Simulation summary

Within DFT-LDA, Cd$_{2}$HgF$_{6}$ (Immm, orthorhombic) (-1% biaxial strain parallel to (100)) is found to have a unit cell dimension a of 3.840 angstrom, a b lattice parameter of 5.314 angstrom, a cell length c of 11.25 angstrom, a D$_{calc}$ of 7.808 g/cc, an average nearest-neighbor distance ⟨d$_{NN}$⟩ of 2.287 angstrom and a shortest bond length from Cd to its first coordination sphere of 2.278 angstrom.

Within PBE+D3(BJ), ZrWS$_{4}$ (P$\bar{6}$m2, hexagonal) (-1% biaxial strain parallel to (0001)) is found to have a unit cell dimension a of 3.295 angstrom, a cell length c of 12.09 angstrom, a D$_{calc}$ of 5.891 g/cc, an average nearest-neighbor distance ⟨d$_{NN}$⟩ of 2.475 angstrom, a shortest bond length from S to its first coordination sphere of 2.438 angstrom and a distance from sulfur to the furthest atom in its first coordination sphere of 2.513 angstrom.

Within PBE+U, CaCo$_{3}$VO$_{8}$ (R$\bar{3}$m, rhombohedral) is found to have a unit cell dimension a of 5.649 angstrom and a cell length c of 16.62 angstrom.

Within PBE+D3(BJ), WMoS2Te2 (P-6m2) (+3% biaxial strain in the (0001) plane) is found to have a unit cell dimension a of 3.416 angstrom, a cell length c of 12.70 angstrom, a D$_{calc}$ of 7.751 g/cc, an average nearest-neighbor distance ⟨d$_{NN}$⟩ of 2.590 angstrom, a shortest bond length from W to its first coordination sphere of 2.713 angstrom and a distance from tungsten to the furthest atom in its first coordination sphere of 2.713 angstrom.